Computed values

Crystal & Space group & Method & States at the Fermi level [per eV per atom] \\
\hline
orthorhombic La₃Pt & Pnma & r²SCAN & 0.84 \\
orthorhombic zirconium cobalt hydride (ZrCoH₃) & Cmcm & r²SCAN & 0.20 \\
tetragonal FeCu₃ & P4/mmm & r²SCAN & 0.45 \\
cubic ZrFe₄Sn & F-43m & r²SCAN & 0.98 \\
orthorhombic Pr₃NiGa₁₀ & Pmmm & r²SCAN & 0.25 \\
orthorhombic La₂PtCu & Pmc2₁ & r²SCAN & 0.87 \\
monoclinic TiTeSe & P2₁/m & r²SCAN+rVV10 & 0.28 \\
orthorhombic YThOsGa & Amm2 & r²SCAN & 0.72 \\
cubic YScGaAl & F-43m & r²SCAN & 0.41 \\
monoclinic Pd₄Cu₃Ge₂ & C2/m & r²SCAN & 0.28 \\
orthorhombic MgRhSi₂ & Cmcm & r²SCAN & 0.28 \\
orthorhombic Sc₂HfNi & Cmcm & r²SCAN & 1.02 \\
tetragonal Fe₂MnAl & I4mm & r²SCAN & 0.73 \\
WMo2 & Cmcm & r²SCAN & 0.48 \\
Y3InO & Ama2 & r²SCAN+rVV10 & 0.38 \\
monoclinic Sr₆PdAu₃ & P2₁/m & r²SCAN & 0.67 \\
V3Cr2Ga & P4/mmm & r²SCAN & 0.68 \\
cubic Mg₃TiNi₂ & Fd-3m & r²SCAN & 0.43 \\
monoclinic ScTiTe₄ & P2/m & r²SCAN+rVV10 & 0.33 \\
TiMnSi2 & Immm & r²SCAN & 0.42 \\
Sr3Pt2Ge4 & C2/m & r²SCAN & 0.39 \\
orthorhombic Y₁₀IrSb₅ & Pmc2₁ & r²SCAN+rVV10 & 0.61 \\
monoclinic Ta₂Pd₃Pt₄ & C2/m & r²SCAN & 0.50 \\
monoclinic VNi₆Rh₂ & C2/m & r²SCAN & 0.82 \\